Simulation summary

We ran GGA-PBEsol on chlorine diffusion along the CSL heterointerface of Mo(110) and Ru(0001) (heterointerface cell of 15:16 surface cells at 24.7°, Ru lattice strained to fit by 3% and 0.9%) (remark: the same calculation in r2SCAN missed its lab check; an idealized interface) and found that its energy of the substitutional Cl above the most stable state of Cl there is 0.00 eV, its energy of the pair of substitutional Cl and a vacancy on Mo sites above the most stable state of Cl there is 1.43 eV and its energy of the Cl interstitial or interstitialcy above the most stable state of Cl there is 1.75 eV.
We ran r²SCAN on Cl diffusion along the Σ5 (310)[001] symmetric tilt grain boundary in fcc Cu (remark: this method missed its lab check) and found that its energy of the substitutional Cl above the most stable state of Cl there is 0.07 eV, its energy of the pair of substitutional Cl and a vacancy on Cu sites above the most stable state of Cl there is 0.00 eV and its energy of the Cl interstitial or interstitialcy above the most stable state of Cl there is 0.38 eV.